{"formula": "triclinic H₈Si₁₂C₄O₂₃F₂", "sg": "#1", "xc": "DFT (r2SCAN)", "bulk modulus [GPa]": 29}